Computed values

optB86b-vdW gives a platinum-on-ruthenium substitution (Pt_Ru) in TaRuRhNi (No. 47) (1/8 substitution) a density of states within about 0.4 eV of the Fermi level of 0.809 states/eV per atom.
PBEsol predicts that Mg2RuIn (No. 194) has a density of states within about 0.4 eV of the Fermi level of 0.533 states/eV per atom.
PBEsol predicts that VMnIrNi (No. 47) (remark: doubtful) has a density of states within about 0.4 eV of the Fermi level of 0.798 states/eV per atom, a spin polarisation near the Fermi level of -3.25 % and a largest spin moment on one atom of 1.889 μB.
HSE06 predicts that a scandium-on-indium substitution (Sc_In) in CsCl-type PdIn (1/16 substitution) has a density of states within about 0.4 eV of the Fermi level of 0.299 states/eV per atom.
HSE06 predicts that a cobalt-on-iron substitution (Co_Fe) in YFeIrSi2 (No. 119) (1/5 substitution) has a density of states within about 0.4 eV of the Fermi level of 0.282 states/eV per atom.
PBEsol+SOC predicts that Mg4La2PtCu (No. 38) has a density of states within about 0.4 eV of the Fermi level of 0.596 states/eV per atom.
HSE06 predicts that CeOsSi3 (No. 107) has a density of states within about 0.4 eV of the Fermi level of 0.467 states/eV per atom.
r²SCAN predicts that Cr substituting for Fe in FePd3 (P63/mmc) (1 in 6) has a density of states within about 0.4 eV of the Fermi level of 0.802 states/eV per atom, a spin polarisation near the Fermi level of -15.65 %, a net spin moment of the cell of 25.49 μB and a largest spin moment on one atom of 3.580 μB.
PBEsol gives an iron-on-cobalt substitution (Fe_Co) (site 1 of 4) in V2MnCo9 (No. 123) (11.1% Fe-doped) (remark: doubtful) a density of states within about 0.4 eV of the Fermi level of 1.113 states/eV per atom, a spin polarisation near the Fermi level of -18.01 %, a net spin moment of the cell of 0.175 μB and a largest spin moment on one atom of 1.898 μB.
PBEsol gives a neutral missing zirconium atom (V_Zr) in ZrNbSb (No. 62) (24-atom supercell) a density of states within about 0.4 eV of the Fermi level of 0.468 states/eV per atom.
AM05 gives an antimony-on-tin substitution (Sb_Sn) (site 2 of 4) in ZrMn6AlSn5 (No. 187) (20% Sb-doped) (remark: doubtful: the average over energy may be far from the value at the Fermi level itself, and can even change the other way) a density of states within about 0.4 eV of the Fermi level of 0.607 states/eV per atom and a spin polarisation near the Fermi level of 1.40 %.
HSEsol predicts that a germanium-on-carbon substitution (Ge_C) (site 3 of 3) in Y4C5 (No. 55) (1/20 substitution) has a density of states within about 0.4 eV of the Fermi level of 0.232 states/eV per atom.
OFR2 predicts that a neutral titanium-on-magnesium antisite defect (Ti_Mg) in Mg2TiSn (No. 123) (32-atom supercell) has a density of states within about 0.4 eV of the Fermi level of 0.682 states/eV per atom.
r²SCAN gives W2CoRh (P1) a density of states within about 0.4 eV of the Fermi level of 0.784 states/eV per atom.
PBEsol predicts that a molybdenum-on-hafnium substitution (Mo_Hf) in Hf2Co3NiSi4 (No. 115) (1/8 substitution) has a density of states within about 0.4 eV of the Fermi level of 0.586 states/eV per atom, a spin polarisation near the Fermi level of 0.66 % and a largest spin moment on one atom of 0.398 μB.
HSE06 predicts that a neutral missing oxygen atom (V_O) (next to 1 Ca and 1 Sn) in Ba4CaSn3O12 (No. 229) (40-atom supercell) has a density of states within about 0.4 eV of the Fermi level of 0.554 states/eV per atom.
TM predicts that a neutral Y-on-Cu antisite in YCu4Zn2 (I4/mmm) (28-atom cell) has a density of states within about 0.4 eV of the Fermi level of 0.401 states/eV per atom.
r²SCAN predicts that an antimony-on-phosphorus substitution (Sb_P) (next to 3 Mo and 3 Ta) in TaWMo2P4 (No. 156) (1/16 substitution) has a density of states within about 0.4 eV of the Fermi level of 0.397 states/eV per atom.
r²SCAN predicts that a cobalt-on-iron substitution (Co_Fe) in Fe2TlS2 (No. 139) (1/10 substitution) has a density of states within about 0.4 eV of the Fermi level of 0.527 states/eV per atom.
r²SCAN predicts that a lead-on-silicon substitution (Pb_Si) (site 2 of 9) in ordered Ge0.5Si4.5C (No. 25) (1/36 substitution) has a density of states within about 0.4 eV of the Fermi level of 0.055 states/eV per atom.
PBEsol predicts that an yttrium-on-strontium substitution (Y_Sr) in Sr3Ni4Cu4 (No. 121) (1/9 substitution) (remark: doubtful: the average over energy may be far from the value at the Fermi level itself, and can even change the other way) has a density of states within about 0.4 eV of the Fermi level of 0.491 states/eV per atom.
r2SCAN+rVV10 predicts that Hg substituting for Al in Rh3Al (I4/mmm) (1 in 8) has a density of states within about 0.4 eV of the Fermi level of 0.805 states/eV per atom.
PBEsol predicts that a neutral missing gallium atom (V_Ga) (4-fold site) in Ba2AuGa3Ge4 (No. 115) (30-atom supercell) has a density of states within about 0.4 eV of the Fermi level of 0.343 states/eV per atom.
r2SCAN+SOC gives an iron-on-iridium substitution (Fe_Ir) in HfIrRhSn (No. 119) (12.5% Fe-doped) (remark: doubtful: the average over energy may be far from the value at the Fermi level itself, and can even change the other way) a density of states within about 0.4 eV of the Fermi level of 0.310 states/eV per atom.